Calculated properties

copper indium diselenide (101) deposited on copper aluminum diselenide (101) by r2SCAN+rVV10 => work of separation per unit interface area 1.22 J m-2, shortest interatomic distance across the interface 2.38 Å, interfacial dipole -0.19 eV
AlAs<sub>0.9375</sub>Sb<sub>0.0625</sub>/Al<sub>0.5625</sub>Ga<sub>0.4375</sub>As heterostructure, strained to GaAs (001) by HSE06 + SOC => conduction band offset ΔE<sub>c</sub> (positive if lower in AlAs<sub>0.9375</sub>Sb<sub>0.0625</sub>) 0.267 eV, valence band offset ΔE<sub>v</sub> (positive if lower in Al<sub>0.5625</sub>Ga<sub>0.4375</sub>As) -0.089 eV, computed E<sub>g</sub>(AlAs<sub>0.9375</sub>Sb<sub>0.0625</sub>) 1.778 eV, computed E<sub>g</sub>(Al<sub>0.5625</sub>Ga<sub>0.4375</sub>As) 1.956 eV
silver/aluminum arsenide (110) interface by r2SCAN => interface energy 1.00 J m-2
Pt_Ni substitutional defect at the interface between NiSi(212) and Si(001), areal density 1.69 × 10¹⁴ cm⁻² by r2SCAN (remark: an idealized interface; this method failed its lab check) => change in the conduction-band Schottky barrier with dopant segregation (doped − undoped) 0.01 eV
Hf(0001) on ReO3(110) (rhenium trioxide structure) by r2SCAN+rVV10 => interface distance d<sub>int</sub> 0.61 Å
gallium(III) selenide (010)/ceria(110) by r2SCAN+rVV10 with HSE06 band edges => valence band offset ΔE<sub>v</sub> (positive if lower in CeO<sub>2</sub>) 2.46 eV, conduction band offset ΔE<sub>c</sub> (positive if lower in CeO<sub>2</sub>) 1.04 eV
niobium tetratelluride (100) deposited on LaPd<sub>3</sub>(100) by r2SCAN+rVV10 => work of separation per unit area 1.87 J m-2, shortest interatomic distance across the interface 2.59 Å, Φ(NbTe<sub>4</sub>) − Φ(LaPd<sub>3</sub>) 0.11 eV
tin diselenide/zirconium nitride iodide heterobilayer by r2SCAN+rVV10 with HSE06 band edges => conduction band offset ΔE<sub>c</sub> (positive if lower in ZrNI) -0.840 eV
tin(110) on top of antimony selenide (100) by r2SCAN+rVV10 with HSE06 band edges (remark: this method failed a lab check: a barrier's change between two metals on one substrate) => Schottky barrier Φ<sub>n</sub> 0.17 eV, Schottky barrier Φ<sub>p</sub> 1.17 eV
Im-3m Mo(111) on R-3m Bi2Te2Se(0001) by r2SCAN+rVV10 (remark: this method failed a lab check: work of separation) => work of separation per unit area 1.97 J m-2
iron(110) deposited on tantalum disilicide (0001) by r2SCAN+rVV10 => work of separation per unit area 5.08 J m-2, shortest interatomic distance across the interface 2.36 Å, Φ(Fe) − Φ(TaSi<sub>2</sub>) 0.64 eV
cadmium telluride (100) deposited on lead sulfide (100) by r2SCAN+rVV10 => work of separation per unit area 0.43 J m-2, shortest interatomic distance across the interface 2.64 Å, interfacial dipole 0.87 eV
Bi<sub>3</sub>Se<sub>4</sub>(0001) deposited on silicon diselenide (100) by r2SCAN+rVV10 (remark: this method failed a lab check: work of separation) => work of separation per unit area 0.14 J m-2
aluminum fluoride (11-20) deposited on gold(110) by r2SCAN+rVV10 (remark: an idealized interface; this method failed its lab check) => inverse interfacial capacitance density in the static limit -13.8 m²/F, added EOT (electronic + ionic response) -4.8 Å
tungsten carbide (11-20) deposited on bismuth tantalate (010) by r2SCAN+rVV10 (remark: this method failed a lab check: work of separation) => work of separation per unit area 2.09 J m-2
platinum(111)/barium fluoride (111) by r2SCAN+rVV10 => interface distance d<sub>int</sub> 2.30 Å